First-principles data

[PBEsol on r2SCAN geometries] Cu on Ru's site in amorphous Ru80P20, mean over sites (remark: the same calculation in r2SCAN missed its lab check; a learned potential made the glass; sites were chosen for an easy hop of the host's atom): vacancy-mechanism activation energy referenced to Ru self-diffusion, ΔE_m − E_b with E_b positive for attraction = -0.60 eV
[RPBE-D3//r2SCAN+rVV10] BH₃ adsorbed on the α-quartz SiO₂ (0001) surface (9.7 geminal silanols nm⁻²), coverage 0.70 per nm², intact (remark: the same calculation in r2SCAN+rVV10 missed its lab check): adsorption energy E_ads, with ½ E(B₂H₆) as the adsorbate reference = 0.28 eV
[r2SCAN ΔSCF] a-In–Ga–Zn–O with cation ratio In:Ga:Zn = 10:1:1, O atom (of a hydroxyl; neighbours Zn at 2.12 Å (which has 4 O), In at 2.19 Å (5 O), In at 2.20 Å (6 O); H at 0.982 Å; 0.98 Å from the defect) at interstitial H (charge +1; as a hydroxyl; nearest metals In at 2.5 Å, In at 2.6 Å, Zn at 2.8 Å, In at 3.1 Å and Ga at 3.3 Å) (remark: a learned potential made the glass; without the cell's charged background, about 0.2 eV higher per unit of positive charge): O 1s chemical shift in binding energy, referenced to the average of all O sites in the defect-free film = 2.22 eV
[r2SCAN] a-In–Ga–Zn–O with cation ratio In:Ga:Zn = 2:1:2, O atom (bonded to 3 In and 1 Zn; 3.06 Å from the defect) at an O vacancy holding one H (charge -1; as H on metal; the missing O was bonded to 3 In; nearest metals In at 2.1 Å, In at 2.1 Å, In at 2.2 Å, Ga at 3.3 Å and In at 3.3 Å) (remark: not checked against measurements; a learned potential made the glass; metals trap two of the electrons, and in HSE06 such forms are almost never as stable as charge +1; without the cell's charged background, about 0.2 eV higher per unit of positive charge; with the core hole its sign may differ): O 1s BE shift (initial state only) vs. mean O BE of the defect-free film = 0.10 eV, initial-state oxygen 1s core-electron binding energy minus that of the same atom without the defect = -0.01 eV
[ωB97M-V/SMD//B3LYP-D4] hydrolysis of the Si-Si bond in Si(OH)₃-SiH₃ (a cluster model of silicon) in aqueous solution, 4 further explicit waters, in pure water, associative path (remark: this method missed its lab check): ΔG of the reactant complex vs. separated reactants (25 °C) = 12.5 kJ mol⁻¹, Gibbs free energy change for forming the intermediate adduct from the separated reactants at 25 °C = 52.4 kJ mol⁻¹, ΔG(TS2) vs. separated reactants (Si–Si cleavage, 2 H transfers, 25 °C) = 92.8 kJ mol⁻¹, Gibbs free energy of the product complex relative to the separated reactants at 25 °C = -98.6 kJ mol⁻¹
[optB88-vdW//rev-vdW-DF2] elementary step CH₂C* → CHC* + H* on the Si-terminated (011) surface of MnP-type RhSi (axes b < a < c) (remark: not checked against measurements): ΔE_rxn (species adsorbed separately) = 0.20 eV
[PBE0-D3(BJ)] gaseous Ru(allyl)2(CO)2: min. d(Ru-C) (central atom–ligand) = 1.885 Å, longest center-to-ligand Ru-C distance = 2.265 Å, IAO atomic charge at the Ru center = 0.67 e, Bader partial charge on the Ru centre = 0.76 e
[r2SCAN-D4//ωB97X-D3(BJ)] gas-phase dissociation BMe3(NCMe) → BMe2(NCMe) + CH3, NCMe: acetonitrile (remark: not checked against measurements): ΔE_diss(0 K) = 2.25 eV
[r2SCAN+rVV10] Ca/Hf co-substituted wurtzite AlN with cation-site fractions of 4.17% Ca and 4.17% Hf, stress-free, one quasi-random Al44Ca2Hf2N48 cell: mean Born effective charge of N, ⊥ c = -2.57 e, average Born effective charge of N along the c axis = -2.74 e
[scalar-relativistic r2SCAN] free pair of neutral hydrogen and germanium atoms, lowest electronic state found, spin-unrestricted: net number of unpaired electrons at 1.2 Å = 1, net number of unpaired electrons at 1.3 Å = 1
[LAK on r2SCAN geometries] a-In–Ga–Zn–O with cation ratio In:Ga:Zn = 1:3:2, Zn atom (bonded to 4 O; 2.48 Å from the defect) at an O vacancy holding two H (charge +2; as one H on metal and a hydroxyl; the missing O was bonded to 2 Ga and 1 Zn; nearest metals Ga at 1.7 Å, Zn at 1.9 Å, Ga at 2.5 Å, Ga at 3.1 Å and In at 3.5 Å) (remark: such values missed their lab check; a learned potential made the glass): ⁶⁷Zn NMR quadrupolar coupling parameter C_Q = -17.5 MHz
[PBEsol] orthorhombic IrSi, r2SCAN structure, axes b < a < c (remark: the lattice has imaginary phonons at 295 K in one or more functionals): specific Sharvin conductance, (001) plane = 0.331 ×10¹⁵ S/m², specific Sharvin conductance, (100) plane = 0.203 ×10¹⁵ S/m², specific Sharvin conductance, (010) plane = 0.702 ×10¹⁵ S/m², specific Sharvin conductance, (110) plane = 0.614 ×10¹⁵ S/m², specific Sharvin conductance, (101) plane = 0.258 ×10¹⁵ S/m², specific Sharvin conductance, (011) plane = 0.652 ×10¹⁵ S/m²
[r2SCAN+rVV10] parallel bilayer of WS2 with its upper layer shifted 5/12 of the cell's long diagonal from AbA AbA stacking, under a vertical pressure of 1 GPa, sites lettered from the bottom, anions in capitals, AbA BcB is at 1/3 (remark: not checked against measurements): ΔE (ΔH under pressure) vs. AbA BcB stacking = 10.92 meV per unit cell, interlayer separation measured between the facing planes of atoms = 3.074 Å, electrostatic potential jump from the vacuum below to the vacuum above = -44.3 mV
[ωB97M-V//ωB97X-D3(BJ)] gas-phase dissociative electron attachment e⁻ + GaCl2(OiPr) → GaCl(OiPr)⁻ + Cl (remark: not checked against measurements): thermodynamic energy threshold E_thr at 0 K = 1.44 eV
[LAK on r2SCAN geometries] a-In–Ga–Zn–O with cation ratio In:Ga:Zn = 2:1:1, O atom (bonded to 1 Ga and 2 Zn; 2.59 Å from the defect) at an O vacancy (charge 0; the missing O was bonded to 1 In, 1 Ga and 2 Zn; nearest metals In at 1.5 Å, Ga at 1.8 Å, Zn at 1.8 Å, Zn at 2.8 Å and Ga at 3.7 Å) (remark: such values missed their lab check; a learned potential made the glass): NQCC C_Q for ¹⁷O = 4.35 MHz
[ωB97M-V//ωB97X-D3(BJ)] the gas-phase dissociative electron attachment e⁻ + ZnEt(nPr) → Zn(nPr)⁻ + C2H5 (remark: not checked against measurements): thermodynamic energy threshold E_thr at 0 K = 1.99 eV
[rev-vdW-DF2] reaction Al(N(CH3)2)2* → Al(N(CH3)2)* + N(CH3)2* on Al-terminated γ-TiAl(110) (remark: this method missed its lab check): forward barrier E_a,fwd, referenced to the adsorbed reactant = 1.17 eV
[transition-state theory on r2SCAN+rVV10] wz-CoO(0001) with 5.7 bridging OH nm⁻², as a model of the native oxide on cobalt, reaction MoO2Cl2 → MoO2Cl* + Cl*, 1.40 nm² cell, gas at 10 Pa (remark: this method missed its lab check on sticking probabilities; includes a rearrangement of the surface; other bonds change too; the product can fall back, so it assumes a further step that takes 1 s): log10 of the net rate per site in s⁻¹ at 150 °C, ignoring competing reactions = 0.5, log10 of the net rate per site in s⁻¹ at 250 °C, ignoring competing reactions = 0.5, log10 of the net rate per site in s⁻¹ at 350 °C, ignoring competing reactions = 0.5, log10 of the net rate per site in s⁻¹ at 450 °C, ignoring competing reactions = 0.5
[rev-vdW-DF2] c-C(O)CCHCHCH/Cu(111) (remark: this method missed its lab check): E_f [H₂O(g)/CH₄(g)/H₂(g) reference] = 7.41 eV
[rev-vdW-DF2] reaction Ta((CH3)3CN)(N(CH3)2)(NH2)* → Ta((CH3)3CN)(N(CH3)2)* + NH2* on N-terminated ε-TaN(10-11) (remark: this method puts whole depositions too far uphill): ΔE_rxn (species adsorbed separately) = -0.25 eV
[HSE06] monoclinic Ga₂O₃, P incorporated on the Ga sublattice (P_Ga), in its lowest form at each charge (remark: not checked against measurements): change in charged-state formation energy at E_F = VBM, q = +2, hydrostatic ΔV/V = -1.5% = -33 meV, change in charged-state formation energy at E_F = VBM, q = +2, hydrostatic ΔV/V = +1.5% = 24 meV, E_form(ε_biax = -2%) − E_form(ε_biax = 0), (001) plane, q = +2, E_F = E_V = -55 meV, E_form(ε_biax = +2%) − E_form(ε_biax = 0), (001) plane, q = +2, E_F = E_V = 200 meV, formation energy relative to the unstrained crystal at -1% strain under [100] uniaxial stress, charge +2, Fermi energy at the valence band edge = 20 meV, formation energy relative to the unstrained crystal at +1% strain under [100] uniaxial stress, charge +2, Fermi energy at the valence band edge = -26 meV
[rev-vdW-DF2//r2SCAN+rVV10] amorphous TiO2 with 4.1 OH per nm², reaction O-[C3H9Si]* + MoCl5 → O-MoCl4* + [C3H9Si]Cl at a full inhibitor layer of (dimethylamino)trimethylsilane (bound by SiMe3(NMe2) + H* → SiC3H9* + C2H7N; 3.4 per nm²), 1.46 nm² cell (remark: not checked against measurements; a surface atom is drawn up, over an unknown barrier; one patch of a glass that a learned potential made; other bonds change too): reaction energy from the separated reactants to the adsorbed products = -0.15 eV, reaction energy from the separated reactants to the separated products = -0.36 eV
[r2SCAN] a-In–Ga–Zn–O with cation ratio In:Ga:Zn = 1:2:1, O atom (neighbours Ga at 1.89 Å (which has 5 O), Ga at 1.98 Å (5 O), In at 2.16 Å (5 O); 2.41 Å from the defect) at interstitial H (charge 0; as H on metal; nearest metals Ga at 1.7 Å, Ga at 2.7 Å, In at 2.9 Å, Ga at 3.0 Å and Ga at 3.1 Å) (remark: a learned potential made the glass; this form is never the stable one in HSE06): ¹⁷O isotropic hyperfine coupling constant = -20.0 MHz, smallest-magnitude principal value of the ¹⁷O hyperfine tensor = -6.3 MHz, ¹⁷O hyperfine coupling A_yy (intermediate-magnitude principal value) = -6.5 MHz, ¹⁷O HFC tensor principal value of greatest magnitude = -47.3 MHz
[ωB97M-V//PBE0-D3(BJ)] gas-phase reaction InCl2(OtBu) → InCl(OtBu) + Cl (remark: not checked against measurements): bond dissociation enthalpy (BDE) at 298 K = 368.7 kJ mol⁻¹, reaction Gibbs free energy at 298 K and 1 bar = 328 kJ mol⁻¹, reaction Gibbs free energy at 500 K and 1 bar = 299 kJ mol⁻¹, reaction Gibbs free energy at 700 K and 1 bar = 271 kJ mol⁻¹
[HSE06] zinc-blende GaAs (space group F-43m), C on As's site next to a vacancy of As, in its lowest form at each charge (remark: the pair may not be bound): change in charged-state formation energy at E_F = VBM, q = -2, hydrostatic ΔV/V = -1.5% = -347 meV, change in defect formation energy at -2% biaxial strain in the (001) plane, most favorable orientation, charge state -2, Fermi level at the VBM = -1114 meV, ΔE_form (-1% strain, uniaxial stress ∥ [110], q = -2, E_F at VBM, most stable orientation) = -348 meV, ΔE_form (+1% strain, uniaxial stress ∥ [110], q = -2, E_F at VBM, most stable orientation) = -5 meV
[transition-state theory on optB88-vdW//r2SCAN+rVV10] bare W(110), reaction HfCpCl3 → C5H4Cl3Hf* + H* (by C-H scission; HfCpCl3 = trichloro(cyclopentadienyl)hafnium) at a full inhibitor layer of butanethiol (bound by BuSH → C4H9* + S* + ½ H2; 2.7 per nm²), 1.48 nm² cell, gas at 10 Pa (remark: not checked against measurements; the inhibitors move aside, over an unknown barrier; with estimated vibrations): Arrhenius activation energy of the surface reaction starting from the adsorbed state at 250 °C = 1.20 eV, log10 of the rate constant from the adsorbed state in s⁻¹ at 250 °C = 0.7, base-10 logarithm of the reverse rate coefficient in s⁻¹ at 250 °C = 3.5, log10 of the fraction of impinging molecules that react at 250 °C = -9.5
[HSE06] interstitial H in the near-interface region of the Al₂O₃/GaN(0001) system, 1.3 Å into the GaN from interface 1, the Ga face, (0001), of GaN against Al2O3, bonded to 1 N at charge +1, bonded to 1 Ga at charge -1 (remark: one site in one model; the H stays a proton, with its electrons on the stack's own atoms): spin-only total magnetic moment of the supercell, charge state 0 = 1 μB, shortest bond distance from the H atom, to a neighbouring N, charge state 0 = 1.007 Å, IAO charge of the H atom, charge state 0 = 0.27 e, max. Hirshfeld spin per atom (Ga, q = 0) = 0.41 μB
[r2SCAN+rVV10] polar Pca2₁ orthorhombic ZrO₂, (111) film at +3% biaxial strain, uniform polarization reversal with the polar and spacer layers swapping roles (remark: not checked against measurements; another path to the same state is lower): polarization switching barrier = 62.1 meV per formula unit
[r2SCAN] the Σ43 (335)[1-10] symmetric tilt grain boundary in CsCl-type NiAl (remark: not checked against measurements; a lower structure may exist; may depend on the cell's size): specific grain boundary energy = 0.973 J m⁻², ΔV/A = 0.25 Å
[r2SCAN] OsY₃ (space group Pnma), r2SCAN structure, axes c < a < b: specific Sharvin conductance, (001) plane = 0.244 ×10¹⁵ S/m², specific Sharvin conductance, (100) plane = 0.217 ×10¹⁵ S/m², specific Sharvin conductance, (010) plane = 0.230 ×10¹⁵ S/m², specific Sharvin conductance, (110) plane = 0.224 ×10¹⁵ S/m², specific Sharvin conductance, (101) plane = 0.235 ×10¹⁵ S/m², specific Sharvin conductance, (011) plane = 0.237 ×10¹⁵ S/m²
[optB88-vdW//rev-vdW-DF2] CHNH on Si-terminated Mo₃Si(110) (remark: the same calculation in rev-vdW-DF2 missed its lab check): E_f [CH₄(g)/NH₃(g)/H₂(g) reference] = 1.26 eV
[ωB97X-D3(BJ)] gaseous MnBr(CO)3, name: bromotricarbonylmanganese: interatomic distance d(Mn-Br) = 2.259 Å, centre-to-ligand Mn–C distance = 1.813 Å, minimum Br-Mn-C angle = 123 °, largest Br–Mn–C bond angle = 126 °, C-Mn-C bond angle = 91 °